monoclinic Co1 Ni1 Pt2 Si4 (Pm) / r2SCAN meta-GGA / shortest distance from Pt to its first shell of neighbours 2.422 Å / longest distance from Pt to its first shell of neighbours 2.914 Å
VPtSe4 (C2/m) / PBE+D3(BJ) / shortest distance from Pt to its first shell of neighbours 2.518 Å / longest distance from Pt to its first shell of neighbours 2.539 Å
Pt8GeSi7 (Pm) / DFT (PBEsol) / shortest distance from Pt to its first shell of neighbours 2.406 Å / longest distance from Pt to its first shell of neighbours 2.967 Å
monoclinic Pt2 Se6 V1 (C2/m) / PBE+D3(BJ) / shortest distance from Pt to its first shell of neighbours 2.510 Å / longest distance from Pt to its first shell of neighbours 2.551 Å